| compound | space group | method | result |
|---|---|---|---|
| CsTmBeSe3 | #11 | r²SCAN+rVV10 shifted to the HSE06 gap | n(0) 2.21; clamped-ion dielectric permittivity ε(∞) 4.90; refractive index at 589 nm 2.32; static electronic birefringence 0.098; birefringence Δn at 589 nm 0.134; Abbe number V_d 14 |
| Rb3NpSb3Se8 | R-3m | r²SCAN+rVV10 | spacing between the uppermost valence band and the next one of like spin 0.17 eV |
| MnAu4Zn3 | #139 | r2SCAN | μ_0M_s 0.39 T; spin polarisation at the Fermi level -2 % |
| Li3OsO4 | #13 | r2SCAN | spacing between the uppermost valence band and the next one of like spin 0.00 eV |
| Ti5RhPt2 | #115 | r2SCAN | electronic density of states at the Fermi level N(E_F) 0.67 per eV per atom |
| HfCo5 | #191 | r2SCAN | electric field gradient V_zz at Hf 29.2 ×10²¹ V/m²; asymmetry parameter of the electric field gradient at Hf 0.00; magnitude of the Hf quadrupole coupling constant 2383 MHz; highest zero-field quadrupole resonance frequency of the Hf nuclei 511 MHz |
| Ba2SrIn3 | #65 | r2SCAN | bare plasma frequency ω_pl 3.93 eV; rms Fermi velocity ⟨v_F²⟩^(1/2) 6.35 ×10⁵ m/s; figure of merit ρ_0λ 21.2 ×10⁻¹⁶ Ω m²; ω_p,min 3.06 eV; largest principal plasma frequency 4.40 eV; best-axis ρλ 16.5 ×10⁻¹⁶ Ω m² |
| NbCrNi | #38 | r2SCAN | net magnetic moment μ 0.2 μB per atom |